DFT results

With PET-MAD-S 1.6 (machine-learned potential), we obtain for ordered Sc$_{0.5}$In$_{0.5}$N in R$\bar{3}$m a cell volume per atom of 12 Å³/atom.